At the r2SCAN level, a film of crystalline Zr3HfN4 on a-ZrO2, interfacial oxygen 4.5 nm⁻² (remark: a learned potential made the glass; this method failed its lab check) shows an effective work function of 3.787 eV.
At the r2SCAN level, a film of crystalline Nb3Rh on a-ZrO2, interfacial oxygen 2 nm⁻² (remark: a learned potential made the glass; this method failed its lab check) shows an effective work function of 3.884 eV.
At the r2SCAN level, La3Tc on amorphous Al2O3 (remark: a learned potential made the glass; this method failed a lab check: effective work function on HfO₂) shows an effective work function of 3.510 eV.
According to r2SCAN, a film of crystalline Nb3MoN4 on a-ZrO2, interfacial oxygen 7 nm⁻² (remark: a learned potential made the glass; this method failed its lab check) has an effective work function of 5.020 eV.